Calculated properties

Calculations on ZrGaAl2 (space group I4/mmm) (at 10 GPa) with GGA-PBEsol yield a mean atomic volume of 15.9 A^3/atom.
Calculations on MgCu$_2$In$_2$S$_5$ (space group #8) (under biaxial strain of +3% in the (010) plane) with HSE03 yield a mean atomic volume of 22.7 A^3/atom.